Simulation summary

Within r²SCAN+rVV10 shifted to the HSE06 gap, palladium sulfide (Pd$_2$S$_3$) [Cmcm, no. 63] is found to have a refractive index at long wavelengths of 3.30, an electronic permittivity of 10.9, a refractive index at 589 nm of 4.72, a birefringence at long wavelengths of 0.530, a birefringence at 589 nm of 1.298 and an onset of direct absorption at 1 per μm of 1.58 eV.

Sc2GaSi2 [P4/mbm] was studied in r2SCAN, where its states at the Fermi level equals 0.29 per eV per atom.